SiO2 on Si0.5Ge0.5(001) strained to Si, Si dangling bond (backed by two Si and one Ge, a centre of the Pb family) near the interface, 0.9 Å into the Si0.5Ge0.5 from interface 1, total charge 0, reaction: Si• + HF → Si-F + H; RPBE (remark: one path at one site in one model; the released atom ends up bonded, not free; an end point may not be fully relaxed; more than one step, with one saddle converged; not checked against measurements); apparent activation energy relative to the separated neutral dangling bond and gas-phase HF: 1.30 eV